DFT results

Σ39 (111) twist grain boundary in fcc Al | r2SCAN (remark: this method missed its lab check) | GB energy: 0.318 J/m² | grain boundary excess volume per unit area: 0.20 Å
Σ51 (117)[1-10] symmetric tilt grain boundary in diamond-cubic Ge | r2SCAN (remark: not checked against measurements; may depend on the cell's size) | GB energy: 0.522 J/m² | grain boundary excess volume per unit area: 0.34 Å
Σ3 (110) twist grain boundary in bcc Ta | PBEsol (remark: the same calculation in r2SCAN missed its lab check) | GB energy: 0.294 J/m²
C11b-phase WSi2 bicrystal boundary of symmetric tilt type, with grain boundary plane (332) and rotation axis [1-10] | RPBE (remark: not checked against measurements) | GB energy: 1.717 J/m²